When Zr3Cu2AlN in Fd-3m is calculated with DFT (PBEsol), the average volume per atom is 15.0 Å³ per atom.